DFT results

MS1 predicts that PrMn2Ge2 (I4/mmm) has a magnetization M of 1.3 μB/atom. Experimentally, it has a saturation moment per atom of 1.18 μB (single crystal, 0 K, magnetization).
HSE06 gives germanium disulfide (Pnnm) (lattice parameters set to PbS2 values) a calculated VBM–CBM gap of 1.2 eV. When unstrained GeS2 (phase not stated) is measured, the band gap is 3.4 eV.
M06-SX gives SnBe2SiP4 (I-4) ((001) biaxial strain, ε = +1%) a calculated VBM–CBM gap of 1.8 eV.
GAM predicts that Pd4Ag (C2/m) has a cell volume per atom of 17 Å^3/atom.